DFT results

formula	space group	method	volume [Å^3/atom]
In3GaP3Bi	Cm	MACE-MPA-0 (machine-learned potential)	27.9